Computed values

Calculations on Al on the Ge site (AlGe) in zincblende Ge0.5Si0.5 [F-43m, no. 216] with DD-RSH-CAM yield an acceptor ionization energy (0/−) of 0.03 eV and an acceptor level (0/−) below Ec of 0.97 eV. With r²SCAN, we obtain for a B–Hf defect pair (BSi–HfSi) in beta-silicon nitride (remark: some electrons of B_Si–Hf_Si(-2) may be the host's own) a double acceptor level (−/2−) above Ev of 4.51 eV.